DFT results

Al2GeO5(001) (space group Cmcm, #63), 14.2-Å-thick slab / SCAN (remark: doubtful: it includes the strain energy of another functional's geometry) / surface energy per unit area 1.71 J/m²
ScHfP2 (space group R-3m) / vdW-DF2 (remark: doubtful: it includes the strain energy of another functional's geometry) / ΔHf -1.35 eV atom⁻¹
Cd4Te2SSe (space group Cm, #8) / LAK / electron effective mass m* 0.12 mₑ
SiGeO4 (space group I-4, #82) / RS-DDH / calculated bandgap energy 9.11 eV
Sc2RuCo (space group P4/mmm), (110) surface, 4.4 Å film / HSE06 hybrid DFT (remark: doubtful: the cells may be in different spin or electronic states, so their differences needn't come from the stated change) / maximum site-projected spin moment 1.866 Bohr magnetons
MoNbAs3 (space group C2/m, #12), Si_As center (next to 3 Mo and 1 Nb), 1/18 substitution / HISS / electronic DOS in a window of about ±0.4 eV centered on the Fermi energy 0.303 states/eV per atom
Mg2IrZn2 (space group C2/c), (001) surface, 9.9 Å film / r2SCAN+D3(BJ) / vacuum work function 3.96 eV
La3AgAu (space group Cmcm, #63) / r2SCAN meta-GGA / atomic volume 29.1 Å^3/atom
InAu3 (space group Fm-3m) / OFR2 / ΔHf -0.10 eV atom⁻¹
BaAu2SiSe4(001) (space group I222, #23), 12.4-Å-thick slab / TM (remark: doubtful: it includes the strain energy of another functional's geometry) / surface energy per unit area 0.37 J/m²
HfTiS4 (space group C2/m), sheet, 3 layers / r2SCAN+rVV10 / cleavage energy Ecl 0.34 J/m²
Sr2IrAuC (space group P4/mmm, #123), P_C center, 1/6 substitution / r2SCAN meta-GGA / substitution energy -1.01 eV
In3Ga3SSe5 (space group Cm, #8) / SevenNet-l3i5+D3(BJ) (machine-learned potential) / atomic volume 26.8 Å^3/atom
Tl2HgBr4 (space group C2/m), (001) surface, 14.8 Å film / HSE06 hybrid DFT / electron affinity (EA) 3.22 eV
CrIr4 (space group I4/m), (001) surface, 7.5 Å film / r2SCAN meta-GGA / magnetic moment per atom 0.37 μB per atom
Sr2PdZn5 (space group P21/m, #11), Ni_Zn center (3-fold site), 1/20 substitution / optPBE-vdW / electronic DOS in a window of about ±0.4 eV centered on the Fermi energy 0.491 states/eV per atom
Ti4Fe5Al(110) (space group P4/mmm, #123), 6.2-Å-thick slab / r2SCAN meta-GGA (remark: doubtful) / surface energy per unit area 2.34 J/m²
Pb3SnSSe3(010) (space group Cm, #8), 6.4-Å-thick slab / r2SCAN meta-GGA / ionisation energy 4.58 eV
Ca2PdAu, (010) film, about 9 Å thick (on the ordered crystal's own axes) / HISS+SOC / calculated bandgap energy 0.00 eV
AcPtI, 2D sheet / DFT (PBEsol) / ionisation energy 4.76 eV
Gd2SCl4(001) (space group C2/c, #15), 3.4-Å-thick slab / r2SCAN meta-GGA / maximum site-projected spin moment 6.973 Bohr magnetons
tetradymite-type Bi2Se2Te, Li_Bi center, 1/14 substitution / r2SCAN+D3(BJ) / unit-cell parameter a 4.199 Å / c 29.65 Å / mean dopant-site bond length (CN = 6) 3.002 Å / volumetric strain based on volume per atom -2.634 %
Sr2GeO4 (space group P21/c, #14), Au_Ge center, 1/4 substitution / DFT (PBEsol) / cell spin magnetic moment 1 Bohr magnetons / maximum site-projected spin moment 0.285 Bohr magnetons
MgAgSn (space group F-43m) / DFT (PBEsol) / incompressibility 64 GPa